Formula, Symmetry, Theory, Remark, Mixing energy relative to Ti2V3Cu and Ta2V3Cu in the R-3m structure [meV/atom]
TaTiV3Cu, "R3m, no. 160", DFT (LDA), doubtful: it includes the strain energy of another functional's geometry, 3.600
Ta3TiV6Cu2, "R3m, no. 160", SG4, doubtful: it includes the strain energy of another functional's geometry, 2.281